r²SCAN shifted to the HSE06 gap run on Fr3YF7 (space group Cm) finished: refractive index at 589 nm (at 17° from c) = 1.52, refractive index at 589 nm (at 59° from a) = 1.55, refractive index at 589 nm (along b) = 1.63
r²SCAN shifted to the HSE06 gap run on Y3CrSe6 (space group Pnnm) finished: refractive index at 589 nm (along a) = 3.36, refractive index at 589 nm (along b) = 3.49, refractive index at 589 nm (along c) = 3.53
r²SCAN+rVV10 shifted to the HSE06 gap run on rhombohedral ZnGeSe2 (space group R3m, rhombohedral) finished: refractive index at 589 nm (across c) = 3.62, refractive index at 589 nm (along c) = 3.68
r²SCAN shifted to the HSE06 gap run on LaAgOTe (space group P4/nmm) finished: refractive index at 589 nm (across c) = 2.98, refractive index at 589 nm (along c) = 3.03
r²SCAN+rVV10 shifted to the HSE06 gap run on trigonal KHgInCl6 (space group P-31c, trigonal) finished: refractive index at 589 nm (across c) = 1.81, refractive index at 589 nm (along c) = 1.79
r²SCAN+U shifted to the HSE06 gap run on TaVO4 (space group Cmmm) finished: refractive index at 589 nm (along a) = 2.44, refractive index at 589 nm (along b) = 2.13, refractive index at 589 nm (along c) = 2.44
r²SCAN shifted to the HSE06 gap run on rhombohedral CaYAsS (space group R3m, rhombohedral) finished: refractive index at 589 nm (across c) = 3.46, refractive index at 589 nm (along c) = 3.32
r²SCAN+rVV10 shifted to the HSE06 gap run on orthorhombic CsCeAgS3 (space group Cmcm, orthorhombic) finished: refractive index at 589 nm (along a) = 3.15, refractive index at 589 nm (along b) = 2.43, refractive index at 589 nm (along c) = 3.38
r²SCAN shifted to the HSE06 gap + spin-orbit coupling run on orthorhombic Li8Bi2Po (space group Immm, orthorhombic) finished: refractive index at 589 nm (along a) = 3.59, refractive index at 589 nm (along b) = 3.66, refractive index at 589 nm (along c) = 3.63
r²SCAN+rVV10 shifted to the HSE06 gap run on Ra2BiAt (space group R-3m) finished: refractive index at 589 nm (across c) = 2.73, refractive index at 589 nm (along c) = 3.11
r²SCAN shifted to the HSE06 gap run on rhombohedral Ba2Hf7O16 (space group R-3, rhombohedral) finished: refractive index at 589 nm (across c) = 2.04, refractive index at 589 nm (along c) = 2.09
r²SCAN shifted to the HSE06 gap run on KNaGa2H8 (space group R-3m) finished: refractive index at 589 nm (across c) = 1.73, refractive index at 589 nm (along c) = 1.71
r²SCAN shifted to the HSE06 gap run on monoclinic BaCrTeO6 (space group C2, monoclinic) finished: refractive index at 589 nm (at 24° from c) = 1.88, refractive index at 589 nm (at 12° from b) = 1.99, refractive index at 589 nm (at 28° from a) = 2.04
r²SCAN shifted to the HSE06 gap run on Li2CdSiO4 (space group Pmn21) finished: refractive index at 589 nm (along a) = 1.74, refractive index at 589 nm (along b) = 1.71, refractive index at 589 nm (along c) = 1.74
r²SCAN+rVV10 shifted to the HSE06 gap run on monoclinic CsBeI3 (space group C2/m, monoclinic) finished: refractive index at 589 nm (at 43° from a) = 1.93, refractive index at 589 nm (at 46° from c) = 1.96, refractive index at 589 nm (along b) = 1.97
r²SCAN shifted to the HSE06 gap run on trirutile ZnTa2O6 finished: refractive index at 589 nm (across c) = 2.20, refractive index at 589 nm (along c) = 2.27